DFT results

GaN, In_Ga–V_Ga, charge 0, spin 3/2, about Cs symmetry, nucleus: Ga with 4 N at 1.92 to 1.94 Å, 1.94 Å from the atom with the most spin, mean of 2 alike by PBEsol on HSE06 geometries (remark: the isotropic part lacks core polarization) -> A_iso(⁶⁹Ga) -27.7 MHz, anisotropic part (A∥ − a_iso)/2 of the ⁶⁹Ga hyperfine interaction -0.62 MHz
β-Ga2O3, Cl_O–Zn_Ga, charge +1, spin 1/2, on the Ga site with 4 O at a mean 1.84 Å and the O site with 3 Ga at a mean 1.91 Å, about C1 symmetry, nucleus: Ga with 4 O at 1.81 to 1.89 Å, 3.26 Å from the atom with the most spin by hybrid DFT (HSE06) (remark: the isotropic part lacks core polarization) -> A_iso(⁶⁹Ga) -35.0 MHz, anisotropic part (A∥ − a_iso)/2 of the ⁶⁹Ga hyperfine interaction -0.55 MHz